Calculated properties

When the gas-phase protolysis MoO2I2 + N2H4 → MoO2(NH2NH)I + HI is calculated with ωB97X-D3(BJ), the Mo-N distance (new bond in the first product) is 1.96 Å, the Mo-N Mayer bond order (new bond in the first product) is 1.26, the Hirshfeld charge on the Mo in the first product is 0.81 e, the H-I distance (new bond in the second product) is 1.61 Å and the H-I Mayer bond order (new bond in the second product) is 0.99.